Simulation summary

Formula  Space group  System  Method  Remark  Result  experiment
Co2Al5  P63/mmc  Ga_Co (12-fold site), 1 out of 8  LDA  -  density of states within about 0.4 eV of the Fermi level 0.356 states/eV per atom  -
Mo4S5Se2Te  Pm  sheet, 1 layer  HISS  doubtful  electron affinity 3.66 eV  -
Ti2Te  I4/mmm  -  PBEsol+DMFT  -  largest lasting moment of a d shell in the paramagnet 0.160 μB; largest instantaneous moment of a d shell 1.693 μB; mass enhancement of the quasiparticles 1.236  -
(001) Zr2O surface  P42/mnm  film thickness 4.9 Å  HSE12s  -  calculated band gap 0.00 eV  -
Co6AlAgCu6  Pm  -  v2-sregTM  -  density of states within about 0.4 eV of the Fermi level 0.608 states/eV per atom; spin polarisation near the Fermi level -52.53 %; largest spin moment on one atom 1.768 μB  -
TiMnFeAl  F-43m  -  MACE-MPA-0 (machine-learned potential)  -  formation energy -0.38 eV per atom  -
SrAgGa6  P4/mmm  -  r2SCAN+SOC  -  density of states within about 0.4 eV of the Fermi level 0.263 states/eV per atom  -
HfZrTi2Sn2S12  P1  -  r2SCAN+D3(BJ)  -  electron effective mass 0.71 electron masses  -
ZrIr2In  P4/mmm  -  HSEsol  -  density of states within about 0.4 eV of the Fermi level 0.270 states/eV per atom  -
(0001) Ir2Rh surface  P-3m1  film thickness 13.2 Å  PBEsol  -  surface energy 2.64 J/m²  -
MgSn3O4  -  free-standing 2D crystal  LAK  doubtful  electron affinity 2.21 eV  -
LiSrZnF6  P312  -  PBEsol  -  formation energy -2.71 eV per atom  -
BeZn3SeTe3  Cm  -  HSE06  -  formation energy -0.62 eV per atom  -
YAu2Si2  I4/mmm  -  r2SCAN  -  lattice constant a 4.248 Å; lattice constant c 10.18 Å  a = 4.23, c = 10.18 Å (ThCr2Si2 type, X-ray powder diffraction)
Al  Fm-3m  (001) surface, 12.0 Å film  r2SCAN  -  density of states within about 0.2 eV of the Fermi level 0.394 states/eV per atom  -
orthorhombic lanthanum indium oxide  Pnma  Se_O (4-fold site), 1 out of 24  HISS  -  calculated widest gap near the Fermi level 4.423 eV; calculated gap between filled and empty levels 4.423 eV  -
Zr2Ti2VN5  R3m  O_N (next to 3 V and 3 Zr), 1 out of 20  PBEsol  -  substitution energy -1.88 eV  -
NbMo2  I4/mmm  -  PBEsol  -  volume 16.0 Å³ per atom  -
Nb2Cr3Si  R-3m  V_Cr (q = 0), 24-atom cell, chemical potentials of the pure elements  PET-OMat-S (machine-learned potential)  -  formation energy 2.74 eV  -
Pb6SnTe7  R-3  Cl_Te (next to 5 Pb and 1 Sn), 1 out of 14  HSE06  doubtful: the cells may differ in a second way, such as a distortion that only some of them made, so their differences needn't come from the stated change  calculated widest gap near the Fermi level 1.046 eV  -
(100) Li3ClI2 surface  Imm2  film thickness 6.4 Å  BEEF-vdW  -  calculated band gap 4.25 eV  -
ZrIn3  -  film with its surfaces parallel to the (100) planes, thickness: approx. 11 Å  vdW-DF3-opt1  -  density of states within about 0.2 eV of the Fermi level 0.751 states/eV per atom  -
W2Ru5Ir  I4/mmm  -  SCAN+rVV10  -  density of states within about 0.4 eV of the Fermi level 0.727 states/eV per atom  -
Sc2Bi3SbTe9  P1  V_Bi (q = 0) (site 3 of 3), periodic cell with 30 atoms  r2SCAN+D3(BJ)  -  mean outward shift of the defect site's first shell of neighbours -0.051 Å; largest shift of a host atom 0.206 Å  -
TiP2S6  R3  Li_i (q = 0), periodic cell with 36 atoms  r2SCAN+D3(BJ)-ATM  -  net spin moment of the cell 1 μB; largest spin moment on one atom 0.277 μB  -
(101) Sr2Ag surface  I4/mcm  film thickness 13.2 Å  PBEsol  -  density of states within about 0.2 eV of the Fermi level 0.806 states/eV per atom  -
ZrAuZn2  Fm-3m  -  r2SCAN  -  density of states within about 0.2 eV of the Fermi level 0.467 states/eV per atom; mean Fermi velocity 4.819 10⁵ m/s  -
hcp elemental magnesium  -  V_Mg (q = 0), periodic cell with 36 atoms  r2SCAN  -  mean outward shift of the defect site's first shell of neighbours -0.018 Å; largest shift of a host atom 0.022 Å  -
CaRh6Ge3Sb  P-6m2  Sn substituting for Ge, 1 in 9  HISS  -  density of states within about 0.4 eV of the Fermi level 0.249 states/eV per atom  -
NbFe4Pd  F-43m  V_Fe (q = 0), periodic cell with 24 atoms  HISS  -  density of states within about 0.4 eV of the Fermi level 0.393 states/eV per atom; spin polarisation near the Fermi level -1.65 %; net spin moment of the cell 37.39 μB; largest spin moment on one atom 3.267 μB  -
CrPt2Al  P4/mmm  Cr_Pt (q = 0), periodic cell with 32 atoms  r2SCAN  -  mean outward shift of the defect site's first shell of neighbours 0.002 Å; largest shift of a host atom 0.065 Å  -
Zr2Co3Al  P63/mmc  -  HSE03  -  calculated band gap 0.00 eV  -